DFT results

At the DFT (PBE) level, monoclinic indium aluminum arsenide InAl2As3 (Cm) shows a theoretical Eg (direct) of 1.096 eV.